When rhombohedral Rb$_2$Au$_3$Bi in R3m, rhombohedral is calculated with r²SCAN+rVV10, the density is 8.40 g/cm³, the energy above competing phases is 84 meV/atom, the cohesive energy is 2.84 eV/atom and the states at Fermi level is 0.13 per eV per atom. When tetragonal Rh$_2$PtSn in P4/mmm, tetragonal is calculated with DFT (r2SCAN), the magnetic moment is 0.00 μB/atom.